First-principles data

* (3-aminopropyl)triethoxysilane adsorbed on bare β-Mo2N(001), associative (non-dissociative) adsorption at 0.69 nm⁻²: rev-vdW-DF2 (remark: the surface is metastable, as it has a lower form) shortest adsorbate–surface N–Mo distance 2.27 Å
* planar-constrained hexagonal h-ZnO with 41.7% of the cations replaced by Cd, stress-free, Zn28Cd20O48 SQS supercell, one configuration: r²SCAN+rVV10 V per cation 25.59 Å³, c-to-a ratio 1.283
* antipolar Pbca Hf0.5Zr0.5O2 (100) slab in vacuum (6 cation layers), indexing cell: 10.0 × 5.2 × 5.1 Å, cation order: alternating Hf/Zr planes, adsorbates: none: r²SCAN+rVV10 (remark: not checked against measurements) surface stress σs parallel to the 5.06 Å side of the cell (+ tensile, − compressive) -2.37 N/m, surface stress f⊥ (perpendicular to the 5.06 Å cell edge, positive for tension) 0.72 N/m, absolute in-plane shear surface stress parallel to the 5.06 Å cell edge 0.00 N/m
* Ru: TASK (remark: not checked against measurements) product of bulk resistivity and electron mean free path for current along a, with constant mean free path 5.01 ×10⁻¹⁶ Ω m², resistivity–mean free path product for transport along c, constant-λ approximation 3.74 ×10⁻¹⁶ Ω m², (ρ₀λ)_avg, average over transport directions, constant mean free path 4.50 ×10⁻¹⁶ Ω m²
* reaction Rh(acac)(CO)2* → Rh(CO)2* + acac* on Rh(111) precovered with 3.8 NH per nm², 1.57 nm² cell, acac: acetylacetonate: rev-vdW-DF2 r(Rh···O) of the scissile bond in the transition structure 2.67 Å, ν_imag of the transition state (magnitude, slab frozen) 50 1/cm, total net Bader charge of the adsorbed species in the TS geometry -0.72 e, ΔZPE‡ (forward) -0.06 eV
* a-Al2O3 (7.2 OH/nm²), C atom (bonded to 2 O and C) of intact adsorbed EtCOOH, surface coverage 0.90 nm⁻²: r²SCAN on r²SCAN+rVV10 geometries (remark: one small patch, and a learned potential made the glass; the surface is metastable, as it has a lower form; less sure, as electrons probably drifted into a level that the hole pulls down) Bader charge of C with the core hole (hole charge included) 0.49 e, extra electrons in the adsorbate's Bader volumes with the core hole relative to the ground state (overestimate of charge transfer) 0.18
* the gas-phase protolysis WOCl4 + H2O2 → WO(OOH)Cl3 + HCl: transition-state theory with Eckart tunneling on ωB97M-V//ωB97X-D3(BJ) (remark: this method missed its lab check on rates) log10 k at 100 °C (high-pressure limit, k in cm³ molecule⁻¹ s⁻¹) -17.4, log10 k at 200 °C (high-pressure limit, k in cm³ molecule⁻¹ s⁻¹) -16.7, log10 k at 300 °C (high-pressure limit, k in cm³ molecule⁻¹ s⁻¹) -16.3, log10 k at 400 °C (high-pressure limit, k in cm³ molecule⁻¹ s⁻¹) -15.9
* Ta adatom on free-standing single-layer hexagonal BN with an SW defect, adsorbed from above, 72-atom sheet supercell: r²SCAN+rVV10 (remark: the atom heals the defect) HOMO energy relative to the vacuum level on the atom's side -3.80 eV, energy of the lowest unoccupied state referenced to the atom-side vacuum level -2.66 eV
* gas-phase reaction SiMe(OMe)3 + HF → SiMeF(OMe)2 + MeOH: transition-state theory on ωB97M(2)//PBE0-D3(BJ) (remark: not checked against measurements; the barrier from the reactants' complex may be much higher) lg(k′/s⁻¹) at 200 °C and 100 Pa coreactant partial pressure, pseudo-first-order -4.4, lg(k′/s⁻¹) at 300 °C and 100 Pa coreactant partial pressure, pseudo-first-order -3.3, lg(k′/s⁻¹) at 400 °C and 100 Pa coreactant partial pressure, pseudo-first-order -2.5
* calcium palladium oxide CaPd3O4 (Pm-3n), crystal structure from r2SCAN: DFT-PBEsol (remark: it has a gap, or nearly one, in some functional, so may be no metal) Sharvin conductance per unit area through the (001) plane 0.0809 ×10¹⁵ S/m², Sharvin conductance per unit area through the (110) plane 0.0831 ×10¹⁵ S/m², Sharvin conductance per unit area through the (111) plane 0.0837 ×10¹⁵ S/m²
* a-Ta2O5 (4.7 OH/nm²), reaction HfCp(OMe)3 → HfC8H14O3(H)* (in which the surface's O-H bond parts, with what it took from the surface in brackets; HfCp(OMe)3 = (cyclopentadienyl)trimethoxohafnium), slab cell with a surface area of 1.27 nm²: r²SCAN+rVV10 (remark: this method missed its lab check on barriers; from a constrained structure, not a true saddle; one patch of a glass that a learned potential made; the slab has a lower form) apparent barrier (transition state vs. separated reactants) -2.15 eV
* InGaZnO4 quenched into the amorphous state at 270 K ps⁻¹, O atom (bonded to 2 In, 1 Ga and 1 Zn at 1.93 to 2.22 Å), no defects, quench #4: DFT-r2SCAN (remark: such values missed their lab check; a learned potential made the glass) C_Q (e²qQ/h) of ¹⁷O -2.55 MHz, asymmetry ηQ of the quadrupole coupling tensor 0.58